Computed values

When an O atom (bonded to 2 In and 1 Ga; 3.28 Å from the defect) at an O vacancy (charge +2; the missing O was bonded to 1 In, 1 Ga and 1 Zn; nearest metals In at 1.9 Å, Zn at 2.0 Å, Ga at 2.5 Å, Ga at 3.1 Å and Ga at 3.3 Å) in InGaZnO₄ (amorphous, quench rate = 270 K/ps) is calculated with HSE06 on r2SCAN geometries (remark: such values missed their lab check; a learned potential made the glass), the ¹⁷O quadrupole coupling C_Q (eQV_zz/h) is -4.95 MHz.